Calculated properties

Formula  Symmetry  Theory  Volume [A^3/atom]
La2RhIr3Si4  Ibam  r2SCAN  17.6
Fr2CdSnPo4  C2/c, No. 15  r²SCAN+rVV10  45.7